DFT results

1. Mg2Ti3O8 (10-13) surface in P6_3mc, no. 186: r2SCAN surface formation energy 1.1 J/m^2
2. In2AsS (100) surface in P4/mmm, no. 123: r2SCAN surface formation energy 0.5 J/m^2
3. Zn8GeSi7Sb16 (001) surface in I-4, no. 82: r2SCAN (remark: may be polar) surface formation energy 0.7 J/m^2
4. Ge5Se6 (10-1) surface in C2/m, no. 12: r2SCAN surface formation energy 0.1 J/m^2
5. rock salt ZrC (100) surface in Fm-3m, no. 225: r2SCAN surface formation energy 1.7 J/m^2 [lab value: ZrC (Fm-3m): mean surface energy 0.9 J/m²]
6. CdMoN2 (0001) surface in P6_3mc, no. 186: r2SCAN+rVV10 surface formation energy 1.3 J/m^2
7. Y4AlSe3 (001) surface in I4/mmm, no. 139: r2SCAN surface formation energy 0.7 J/m^2
8. BaLaCuTe3 in Cmcm, (011) surface: r2SCAN+rVV10 surface formation energy 0.5 J/m^2
9. CaNi3Al2 (20-21) surface in P6/mmm, no. 191, spin-restricted: r2SCAN+rVV10 surface formation energy 1.9 J/m^2
10. Pd2SbPo (10-10) surface in P-6m2, no. 187: r2SCAN+rVV10 surface formation energy 0.8 J/m^2
11. zinc blende GaBi (311) surface: r2SCAN surface formation energy 0.6 J/m^2
12. Fe13Ge2 (510) surface in C2/m, no. 12: r2SCAN surface formation energy 2.3 J/m^2
13. Co2RuSn in Fm-3m, (221) surface: r2SCAN surface formation energy 1.6 J/m^2
14. ScB4 (221) surface in P4/mbm, no. 127: r2SCAN+rVV10 surface formation energy 1.9 J/m^2
15. LaAl4 (112) surface in I4/mmm, no. 139: r2SCAN+rVV10 surface formation energy 0.9 J/m^2
16. Sr3CrN3 (10-12) surface in P6_3/m, no. 176, spin-restricted: r2SCAN surface formation energy 0.8 J/m^2
17. TiCo4Be3 (103) surface in P4/mmm, no. 123, spin-restricted: r2SCAN surface formation energy 3.2 J/m^2
18. Si5O(PO4)6 in R-3, (0001) surface: r2SCAN (remark: may be polar) surface formation energy 1.6 J/m^2
19. UFeIr2 (001) surface in P4/mmm, no. 123: r2SCAN surface formation energy 2.4 J/m^2
20. Ag2CdSiTe4 (001) surface in I-42m, no. 121: r2SCAN surface formation energy 0.2 J/m^2
21. ScIrCu (013) surface in Imma, no. 74: r2SCAN surface formation energy 1.9 J/m^2
22. Ag16Ge7RuO24 (111) surface in P1, no. 1: r2SCAN surface formation energy 0.7 J/m^2
23. Ba2GeO4 (010) surface in Pna2_1, no. 33: r2SCAN surface formation energy 0.8 J/m^2
24. beta-Sn in I41/amd, (301) surface: r2SCAN+rVV10 (remark: perhaps lowered by a distortion) surface formation energy 0.7 J/m^2 [lab value: Sn (I41/amd): mean surface energy 0.685 J/m² (solid-vapour, at the melting point)]